First-principles data

LAK ΔSCF on r2SCAN geometries run on amorphous In-Ga-Zn oxide (In:Ga:Zn = 4:1:1), In atom (with a share of the trapped electrons; neighbours O at 2.10, 2.19, 2.21, 2.34 and 2.50 Å; nearest metal In at 2.74 Å; 2.72 Å from the defect) at interstitial H (charge -1; as a hydroxyl; nearest metals In at 2.6 Å, In at 2.7 Å, In at 2.7 Å, In at 3.0 Å and In at 3.1 Å) (remark: not checked against measurements; a learned potential made the glass; it may ionize in a larger cell; metals trap two of the electrons, and in HSE06 such forms are almost never as stable as charge +1; without the cell's charged background, about 0.2 eV higher per unit of positive charge) finished: In 3d core-level binding energy shift relative to the In average in the defect-free film = -0.42 eV
ωB97M-V with measured sublimation enthalpies run on reaction Co(iPr-amd)2(g) + 6 HCHO(g) → Co(s) + 6 C2H2(g) + 4 HCN(g) + 6 CO(g) + 15 H2(g), iPr-amd: N,N'-diisopropylacetamidinate (remark: this method missed its lab check) finished: reaction enthalpy ΔH at T = 298 K = 22.21 eV
GGA-PBEsol run on interfacial diffusion of H at the Mo(110)/Ti(0001) coincidence interface, surface cell ratio 15:14, misorientation 0.4°, Ti strain ε1 = 1.4%, ε2 = -0.6% (remark: the same calculation in r2SCAN missed its lab check; an idealized interface; a lower structure of the clean boundary exists) finished: energy penalty for substitutional occupancy by H relative to its most stable state there = 2.53 eV
ωB97M-V/SMD//B3LYP-D4 run on the aqueous cleavage of the Zr-O bond of Zr(OH)3-OZr(OH)3 (a cluster model of ZrO2) by OH⁻, 6 further explicit waters, etchant at 1 mol/L, hydrolysis (remark: this method missed its lab check; the change with temperature is unreliable; the metal has fewer neighbors than in many solids, so may react far more easily than its film; the metal may hold too few waters; ωB97M-V's barriers on metals are below measured ones; forms with a further bridge, which can be much lower, were left out) finished: Gibbs energy of activation at 80 °C taken as the largest increase from the reactants or any preceding minimum = 47.6 kJ/mol, log10(k_Eyring/s⁻¹) per bond at 80 °C with 1 mol/L etchant = 5.8
r2SCAN+rVV10 run on α-cristobalite SiO₂(101) slab bearing 4.9 single silanols (≡Si-OH) per square nanometer of surface, band of the symmetric Hf-Cl stretch of Cl bonded to Hf (one mode per cell) at the reacting site after the step Zn-O-H* + HfCl4 → Zn-O-HfCl3* + HCl (earlier: ZnMe2 binds at O-H and loses Me as CH4, then H2O replaces the grafted group's Me with OH, releasing CH4), computational cell 1.6 nm² in area (remark: such values missed their lab check in r2SCAN+rVV10; the product may have lower forms; less sure, as it couples to atoms that were held) finished: ν̃_harm = 364 cm^-1
DD-PBE0 on HSE06 geometries run on alpha-Ge, In-vacancy complex, at the measured lattice, charge 0, spin 1/2, about C2h symmetry, nucleus: Ge with 4 Ge at 2.45 to 2.46 Å, 6.34 Å from the atom with the most spin, mean of 2 alike (remark: probably depends on the cell's size; sensitive to the k-mesh) finished: net spin within the atom's Voronoi cell = 0.005 electrons
harmonic transition-state theory on rev-vdW-DF2 run on the reaction Ta(NH)I4* → Ta(HI)NI3* on N-terminated ε-TaN(10-11) (remark: this method missed its lab check on barriers; the path's real top is probably higher; probably too high; only an estimate, as no saddle converged) finished: log10 kf(200 °C) in s⁻¹ = -1.3, log10 kf(300 °C) in s⁻¹ = 1.5, log10 kf(400 °C) in s⁻¹ = 3.5, log10(k_rev/s⁻¹) at 300 °C = 11.1
GGA-PBEsol run on Pd segregated to the coincidence interface between Cu(001) and TiN(001), one solute atom per 0.83 nm², with TiN strained 1.5% and 1.5% to fit a 13:9 surface-cell match at 33.7° rotation (remark: not checked against measurements; an idealized interface, with no sites tried inside the TiN) finished: min E_seg vs. substitutional solute in bulk Cu (E_seg < 0: segregation favored) = -0.40 eV
r²SCAN run on HfO₄Zr [Cmmm], Au interstitial defect (remark: this charge state isn't settled) finished: Bader charge of the Au atom in charge state -3 = -0.98 e, Bader charge of the Au atom in charge state -5 = -1.59 e
ωB97X-D3(BJ) run on the reactant complex of the gas-phase protolysis Sc(N(CH3)2)3 + HI → Sc(N(CH3)2)2I + HN(CH3)2, singlet finished: interatomic distance R(Sc-N) for the bond cleaved during the reaction = 2.03 angstrom, Mayer bond order of the Sc–N bond broken in the reaction = 0.80, interatomic distance R(H-I) for the bond cleaved during the reaction = 1.62 angstrom, Mayer bond order of the H–I bond broken in the reaction = 0.95, Sc–I distance (bond formed in the reaction) = 2.91 angstrom, MBO of the Sc–I bond that forms in the reaction = 0.38
r2SCAN + T-matrix and Boltzmann transport run on α-Al₂O₃ [R3̄c], As replacing O, defect conc. 1E20/cm³, zero charge, 1 unpaired e⁻, directional avg. (remark: this method missed its lab check; leaves out scattering by the defect's spin or reorientation) finished: κ_lat at room temperature with boundary scattering (L = 20 nm) = 10.0 W/mK, κ_lat at room temperature with boundary scattering (L = 100 nm) = 14.9 W/mK, κ_lat at room temperature with boundary scattering (L = 1000 nm) = 21.2 W/mK
r2SCAN+rVV10 run on shorted metal-ferroelectric-metal structure of Pca2_1 Hf₀.₅Zr₀.₅O₂(001) with Ti-terminated TiN(111) as top and bottom electrodes, 8 cation planes thick, ordered alloy, rock-salt TiN strained to fit the film, single domain, polarization counted from cubic fluorite, with Ga in place of all the outermost cations and 1/2 O removed for each outermost cation at its top interface, polarized away from the top interface, at the interface that the polarization points toward (remark: not checked against measurements; an interface reacted; the film became distorted at an interface; the film reconstructed here) finished: area-normalised count of contacts from film zirconium to electrode titanium = 13.9 per nm², length of the shortest contact between zirconium in the film and titanium in the electrode = 2.90 angstrom, mean contact distance d(Zr_film–Ti_electrode) = 3.39 angstrom
RPBE//r2SCAN+rVV10 run on sixfold-coordinated site on GaF₃(011̄2), reaction Ga* + 3 F* + 3 Hacac(g) → Ga vacancy + Ga(acac)3(g) + 3 HF(g) at a top Ga atom (originally bonded to 6 F), periodic surface cell, 2.01 nm² in area (remark: r2SCAN+rVV10 missed its lab check on which materials etch) finished: overall reaction energy, normalised to the number of atoms removed = 1.90 eV
optB88-vdW//rev-vdW-DF2 run on Si₂H₆* dissociation to 2 SiH₃* on Mo(321) pre-covered with 5.4 Si atoms/nm², slab area 1.11 × 10⁻¹⁴ cm² per cell (remark: the same calculation in rev-vdW-DF2 missed its lab check on clean surfaces' barriers; the barrier may be far too high, as the top wasn't joined to the reactant; no saddle, as the path falls straight to the products; further bonds break past the saddle) finished: apparent barrier along the proposed path, referenced to the gas-phase reactant = -1.82 eV
PBEsol on HSE06 geometries run on hexagonal GaN, Ag replacing Ga, charge 0, spin 1, about Cs symmetry, nucleus: N with 3 Ga at 1.89 to 1.92 Å and 1 Ag at 2.13 Å, 3.49 Å from the atom with the most spin, mean of 2 alike finished: isotropic part of the nitrogen-14 hyperfine tensor = 3.17 MHz, ¹⁴N anisotropic hyperfine constant b (A∥ = a + 2b) = 3.31 MHz, quadrupolar coupling constant CQ for nitrogen-14 = -0.80 MHz, net spin within the atom's Voronoi cell = 0.177 electrons
TASK run on O interstitial near the amorphous Al₂O₃/amorphous SiO₂ interface, 0.9 Å from interface 2 in a-Al₂O₃, bonded to 4 Al for q = +2 and to 4 Al for q = -2 (remark: one site in one model; shallow levels aren't counted; a charge that is stable in HSE06 wasn't tried in r2SCAN; the defect moves or rebonds away from this site) finished: lowest-formation-energy charge state with the Fermi level at the valence band edge of amorphous Al₂O₃ = 0.00 e, most stable charge state when EF lies at the CBM of a-Al₂O₃ = -2 e
r²SCAN run on a Si dangling bond (backed by three O) with added SH near the interface of SiO2 on Si0.5Ge0.5(001) strained to Si, 3.2 Å into the amorphous SiO2 from interface 2 (remark: one site in one model; shallow levels aren't counted; a lower structure may be missing; its depth differs with its charge) finished: stable charge from the valence band maximum to the conduction band minimum of Si₀.₅Ge₀.₅ = 0.00 e
r²SCAN run on monoclinic HfO₂ [P2₁/c], Al replacing Hf paired with Sn replacing Hf, most stable geometry for each charge state (remark: not checked against measurements) finished: relaxation volume for q = -1, EF at the VBM = -2.3 Å³, trace of the relaxation volume tensor for q = -1, EF at the CBM = -3.1 Å³, slope of defect formation energy vs. (001) biaxial tensile strain, charge state -1, Fermi level at VBM = 183 meV/%, formation energy strain slope, uniaxial tension ∥ [100], q = -1, EF − E_VBM = 0 = -18 meV/%
LAK on r2SCAN geometries run on amorphous In-Ga-Zn oxide (In:Ga:Zn = 2:3:1), Ga atom (bonded to 4 O at 1.82 to 1.89 Å) (the lower in coupling of 2 such), defect-free, quenched sample 7 (remark: such values missed their lab check; a learned potential made the glass) finished: ⁷¹Ga quadrupolar coupling constant C_Q = 15.4 MHz
PBEsol on HSE06 geometries run on 4H-CSi, vanadium replacing Si paired with a H interstitial defect, 4H polytype, charge -1, spin 1/2, on the hexagonal site of Si, about Cs symmetry, nucleus: C with 3 Si at 1.84 to 1.87 Å and 1 V at 2.00 Å, 2.0 Å from the atom with the most spin, mean of 2 alike (remark: a mean over unlike nuclei or directions) finished: carbon-13 contact hyperfine coupling = -12.9 MHz, ¹³C anisotropic hyperfine parameter b (A∥ = a + 2b) = 0.96 MHz, net spin within the atom's Voronoi cell = -0.003 electrons
ωB97M(2) with measured sublimation enthalpies and rev-vdW-DF2's formation energy of the solid run on the reaction Ni(iPr-dad)2(g) + 2 SiH2I2(g) → NiSi2(s) + 2 iPr-dad(g) + 2 H2(g) + 2 I2(g), iPr-dad: 1,4-diisopropyl-1,4-diazabutadiene (remark: the same calculation in ωB97M-V missed its lab check) finished: reaction enthalpy ΔH at T = 298 K = 2.12 eV
r2SCAN-D4//ωB97X-D3(BJ) run on gaseous Si(allyl)(OMe)3, name: (allyl)trimethoxysilane (remark: not checked against measurements) finished: AIE = 7.97 eV
r2SCAN+rVV10//rev-vdW-DF2 run on reaction Ru(Me-amd)(CO)2* → Ru(Me-amd)(CO)* + CO* on Al/Ru-terminated RuAl(110), Me-amd: N,N'-dimethylacetamidinate (remark: the same calculation in rev-vdW-DF2 missed its lab check; an earlier saddle may be higher; the slab's lower magnetic state isn't used) finished: forward barrier Ea,fwd, referenced to the adsorbed reactant = 0.21 eV
PBEsol on r2SCAN geometries run on Si₀.₅Ge₀.₅(100)-2×1 passivated with one hydrogen atom per dimer atom, recoil ejection of GeH from the surface, kick 50° from the outward normal at a random open azimuth to the group GeH as a whole, which has 2 Ge-Ge and 1 Ge-Si bonds to the surface and whose Ge lies 1.45 Å below the highest atom, 1.22 nm² cell at 0 K (remark: not checked against measurements) finished: rigid separation energy of neutral GeH from the surface (no atoms relaxed) = 6.09 eV